Calculated properties

- AlPO4 (space group P21): DFT (r2SCAN) C44 24.1 GPa, C55 11.0 GPa, C66 18.1 GPa, C15 -1.9 GPa, C25 3.4 GPa, C35 1.6 GPa
- tetragonal Ti2NiRuSb2 (space group I-42d): DFT (r2SCAN) C11 242 GPa, C12 103 GPa, C13 102 GPa, C33 239 GPa, C44 69.3 GPa, C66 68.3 GPa